[PBEsol] NbPt (space group Amm2), +1% uniaxial strain parallel to [001]: lowest zone-center optical phonon frequency (negative if imaginary) = 67.92 cm⁻¹
[r2SCAN] ordered Hg0.5Zn0.5Se0.75Te0.25 (space group Cm): ⟨d⟩ from the Hg site to its 4 NNs = 2.679 Å
[PET-OMAD-S (machine-learned potential)] W2Ru5Al (space group Amm2) (remark: without LO-TO splitting): highest optical phonon frequency at Γ = 358 cm⁻¹
[PBEsol] Ti2CAs (space group R-3m): volume per atom = 13 Å³ per atom
[HSE06] Na5H3F2 (space group C2/m) (remark: doubtful: it includes the strain energy of another functional's geometry): formation energy from the elements = -1.3 eV per atom
[HISS] HfFeIrGa (space group F-43m): calculated smallest valence-to-conduction band gap at the same k-point = 1.649 eV
[HSE06] ordered In0.75Al0.25P0.75Sb0.25 (space group R3m), [0001], [11-20] shear strain component = +3.38%: calculated smallest valence-to-conduction band gap at the same k-point = 0.161 eV
[PET-MAD-S 1.6 (machine-learned potential)] Ca3Ag2Cu (space group Cmmm): Hill shear modulus = 13.67 GPa, Hill Young's modulus E_H = 37.14 GPa, polycrystalline Poisson's ratio ν (Hill average) = 0.358, longitudinal acoustic velocity (polycrystalline average) = 3.660 km/s, polycrystalline shear wave velocity = 1.719 km/s, Debye temperature from elastic constants = 200.0 K
[mBEEF] YTlGeCl6 (space group P312): formation energy from the elements = -1.7 eV per atom
[BLYP] ordered NaMgP0.5Sb0.5 (space group P4mm) (remark: doubtful): mean electronic dielectric constant ε_∞ = 8.063, directionally averaged long-wavelength refractive index = 2.840
[r2SCAN+D3(BJ)] CuScAl4O8 (space group R3m): m_e* = 0.47 m0
[PBEsol] AgBiSF2 (space group Cmcm): m_e* = 0.48 m0
[PBEsol] RbLi2BiBr5Cl (space group P1): formation energy from the elements = -1.4 eV per atom
[PBEsol] NbZr2TiN4 (space group Pmm2): intrinsic resistivity at 300 K = 24 uOhm cm
[HSE06] LaZr2Ir2 (space group I4/mmm): volume per atom = 23 Å³ per atom
[PET-OMat-S (machine-learned potential)] HgSnAsSb (space group R3m): volume per atom = 33 Å³ per atom